| Crystal | Symmetry | Case | expt. | Method | Remark | Result |
|---|---|---|---|---|---|---|
| Ir3VO6 | R3 | - | - | PBE | - | E_f -0.9 eV atom⁻¹ |
| Fe2SSe | P-6m2, hexagonal | under an applied pressure of 2 GPa | - | PBEsol | - | N(E) within ~0.2 eV of EF 0.992 states/eV per atom; mean Fermi speed 2.553 10⁵ m/s |
| tungsten chromium oxide (WCrO6) | P4/mmm, tetragonal | - | - | PBEsol | - | E_f -1.7 eV atom⁻¹ |
| WTe2 (tungsten ditelluride) | - | nanosheet | - | HSE06 | - | ionisation energy 5.0 eV |
| Cd2Zn2Se3Te | Pmm2, orthorhombic | [001]–[010] shear strain: +3.6% | - | PET-MAD-S 1.6 (machine-learned potential) | - | lowest Γ-point phonon frequency excluding acoustic modes (imaginary reported as negative) 41.66 cm^-1 |
| cadmium zinc oxide (CdZnO2) | R3m, rhombohedral | (10-10)-plane biaxial strain: +3%, cell clamped out of plane | - | PET-MAD-S 1.6 (machine-learned potential) | - | elastic strain energy 20.98 meV atom⁻¹; ⟨σ∥⟩ (tension positive) 7.543 GPa |
| lead tin selenide (PbSnSe2) | R-3m, rhombohedral | - | - | PET-OMat-S (machine-learned potential) | - | mean atomic volume 29 Å³ per atom |
| Fe2Te3 (iron(III) telluride) | P-31c, trigonal | - | - | PBEsol | - | mean atomic volume 20 Å³ per atom |
| rock-salt SrO | Fm-3m | - | band gap = 5.8 eV | HSE06 | - | calculated E_gap 4.8 eV |
| AgH4YO4 | P2/m, monoclinic | - | - | vdW-DF2 | doubtful: it includes the strain energy of another functional's geometry | E_f -1.6 eV atom⁻¹ |
| rubidium cadmium scandium nitride (RbCdScN2) | P-4m2, tetragonal | - | - | r2SCAN | - | calculated E_gap 0.6 eV |
| lead scandium selenide (Pb2Sc2Se5) | P-3m1, trigonal | - | - | HSE06 | - | calculated E_gap 0.7 eV |